DFT results

## rhombohedral Pd6Ga6AlCd2 (R-3)
optPBE-vdW results
energy relative to the composition-weighted average of Pd2Ga2Al and Pd2Ga2Cd in their P-3m1 forms: -3.578 meV atom⁻¹